First-principles data

| Formula | Case | Method | Remark | Quadrupole coupling C_Q of ¹⁷O [MHz] |
|---|---|---|---|---|
| amorphous InGaZnO₄ generated with a cooling rate of 3 K/ps | O atom (bonded to 2 Ga and 2 Zn at 1.85 to 2.13 Å), non-defective cell, melt-quench realization 5 | LAK on r2SCAN geometries | such values missed their lab check; a learned potential made the glass | -3.23 |